First-principles data

formula & case & theory & remark & result \\
\hline
clean Si(001)-2×1 at an in-plane strain of −3.0% & reaction AsH3(g) → AsH2* + H* (dissociative adsorption) at the two atoms of one dimer (bare Si and bare Si), 2.22 nm² cell & transition-state theory on r2SCAN+rVV10 & this method missed its lab check on barriers & log10 of the rate of crossing the barrier in s⁻¹ (from the gas at 1 Torr, per free site, 600 °C) 4.4; log10 of the rate of crossing the barrier in s⁻¹ (from the gas at 1 Torr, per free site, 800 °C) 4.1; log10 of the rate of crossing the barrier in s⁻¹ (from the gas at 1 Torr, per free site, 1000 °C) 3.9; log10 of the rate constant of crossing the barrier in s⁻¹ (from the adsorbed state, 400 °C) 8.4; log10 of the rate constant of crossing the barrier in s⁻¹ (from the adsorbed state, 600 °C) 9.4; log10 of the rate constant of crossing the barrier in s⁻¹ (from the adsorbed state, 800 °C) 10.0 \\
α-cristobalite SiO2(101) with 4.9 single Si-OH groups per nm² & reaction O-Si(nPr)(OMe)2* + H → O-Si(OMe)2* + C3H8 (ligand's removal by a hydrogen atom; following O-H* + Si(nPr)(OMe)3 → O-Si(nPr)(OMe)2* + MeOH; the grafted Si is bonded to one O of the surface), 1.63 nm² cell & transition-state theory on ωB97M-V//r2SCAN+rVV10 & not checked against measurements & log10 of the rate of crossing the barrier in s⁻¹ (from the gas at 1 Torr, per free site, 100 °C) -15.5; log10 of the rate of crossing the barrier in s⁻¹ (from the gas at 1 Torr, per free site, 200 °C) -11.1; log10 of the rate of crossing the barrier in s⁻¹ (from the gas at 1 Torr, per free site, 300 °C) -8.2; log10 of the rate of crossing the barrier in s⁻¹ (from the gas at 1 Torr, per free site, 400 °C) -6.2 \\
otherwise H-terminated Si(001)-(2×1) & reaction Si2H6(g) → SiH3* + SiH3* (dissociative adsorption; SiH3 goes to the Ge atom and SiH3 to the Si atom) at neighbouring atoms of two dimers in one row (bare Si and bare Ge), 2.36 nm² cell & transition-state theory on HSE06-D3(BJ)//r2SCAN+rVV10 & r2SCAN+rVV10 missed its lab check on barriers & log10 of the rate of crossing the barrier in s⁻¹ (from the gas at 1 Torr, per free site, 400 °C) 3.3; log10 of the rate of crossing the barrier in s⁻¹ (from the gas at 1 Torr, per free site, 600 °C) 3.0; log10 of the rate of crossing the barrier in s⁻¹ (from the gas at 1 Torr, per free site, 800 °C) 2.8; log10 of the rate of crossing the barrier in s⁻¹ (from the gas at 1 Torr, per free site, 1000 °C) 2.7; log10 of the rate constant of crossing the barrier in s⁻¹ (from the adsorbed state, 400 °C) 9.2; log10 of the rate constant of crossing the barrier in s⁻¹ (from the adsorbed state, 600 °C) 9.9 \\
clean Ge(001)-2×1 at an in-plane strain of −1.5% & reaction SiH2Cl2(g) → SiHCl2* + H* (dissociative adsorption) at the two atoms of one dimer (bare Ge and bare Ge), 2.48 nm² cell & transition-state theory on rev-vdW-DF2//r2SCAN+rVV10 & r2SCAN+rVV10 missed its lab check on barriers & log10 of the rate of crossing the barrier in s⁻¹ (from the gas at 1 Torr, per free site, 300 °C) -1.5; log10 of the rate of crossing the barrier in s⁻¹ (from the gas at 1 Torr, per free site, 400 °C) -1.1; log10 of the rate of crossing the barrier in s⁻¹ (from the gas at 1 Torr, per free site, 500 °C) -0.8; log10 of the rate constant of crossing the barrier in s⁻¹ (from the adsorbed state, 300 °C) 6.3; log10 of the rate constant of crossing the barrier in s⁻¹ (from the adsorbed state, 400 °C) 7.1; log10 of the rate constant of crossing the barrier in s⁻¹ (from the adsorbed state, 500 °C) 7.6 \\
NH2/NH-terminated β-Si3N4(0001) (6.0 NH2 nm⁻², 6.0 NH nm⁻²) & reaction N-H* + Si2H6 → N-SiH3* + SiH4 (first ligand exchange), 1.50 nm² cell & transition-state theory on HSE06-D3(BJ)//r2SCAN+rVV10 & r2SCAN+rVV10 missed its lab check on barriers & log10 of the rate of crossing the barrier in s⁻¹ (from the gas at 1 Torr, per free site, 100 °C) -8.8; log10 of the rate of crossing the barrier in s⁻¹ (from the gas at 1 Torr, per free site, 200 °C) -6.6; log10 of the rate of crossing the barrier in s⁻¹ (from the gas at 1 Torr, per free site, 300 °C) -5.1; log10 of the rate of crossing the barrier in s⁻¹ (from the gas at 1 Torr, per free site, 400 °C) -4.0; log10 of the rate constant of crossing the barrier in s⁻¹ (from the adsorbed state, 100 °C) -3.1; log10 of the rate constant of crossing the barrier in s⁻¹ (from the adsorbed state, 200 °C) 0.2 \\
fluorinated monoclinic HfO2(-111), with 18.3 F per nm² & ligand transfer F* + GaCl3 → Cl* + GaFCl2, which hands Cl to a top Hf atom (originally bonded to 5 F and 3 O), 1.31 nm² cell & transition-state theory on r2SCAN+rVV10 & this method missed its lab check on barriers; a higher saddle may lie on the way; other bonds change too; the products lie above the transition state; the starting site has a lower form; the surface is metastable, as it has a lower form & log10 of the rate of crossing the barrier in s⁻¹ (from the gas at 1 Torr, per free site, 150 °C) 3.0; log10 of the rate of crossing the barrier in s⁻¹ (from the gas at 1 Torr, per free site, 250 °C) 2.6; log10 of the rate of crossing the barrier in s⁻¹ (from the gas at 1 Torr, per free site, 350 °C) 2.3; log10 of the rate constant of crossing the barrier in s⁻¹ (from the adsorbed state, 150 °C) 4.1; log10 of the rate constant of crossing the barrier in s⁻¹ (from the adsorbed state, 250 °C) 5.7; log10 of the rate constant of crossing the barrier in s⁻¹ (from the adsorbed state, 350 °C) 6.8 \\
SnF4 (001) surface & ligand transfer F* + Al(CH3)3 → CH3* + AlF(CH3)2, which hands CH3 to a top Sn atom (originally bonded to 6 F), 1.65 nm² cell & transition-state theory on HSE06-D3(BJ)//r2SCAN+rVV10 & r2SCAN+rVV10 missed its lab check on barriers; a higher saddle may lie on the way; a lower path may exist & log10 of the rate of crossing the barrier in s⁻¹ (from the gas at 1 Torr, per free site, 150 °C) 0.8; log10 of the rate of crossing the barrier in s⁻¹ (from the gas at 1 Torr, per free site, 250 °C) 0.5; log10 of the rate of crossing the barrier in s⁻¹ (from the gas at 1 Torr, per free site, 350 °C) 0.2 \\
4H-SiC(000-1) with bilayer steps and an adsorbed H layer & reaction CH4(g) + H* → CH3* + H2(g) (exchange with a surface group; the two bonds swap partners) at a surface Si atom at a step's edge, 2.62 nm² cell & transition-state theory on r2SCAN+rVV10 & not checked against measurements & log10 of the rate of crossing the barrier in s⁻¹ (from the gas at 1 Torr, per free site, 1100 °C) -8.6; log10 of the rate of crossing the barrier in s⁻¹ (from the gas at 1 Torr, per free site, 1350 °C) -6.6; log10 of the rate of crossing the barrier in s⁻¹ (from the gas at 1 Torr, per free site, 1600 °C) -5.1 \\